crystal; space group; system; theory; calculated lowest direct bandgap [eV]
YBiO4; Fddd; no spin; r2SCAN+rVV10; 0.73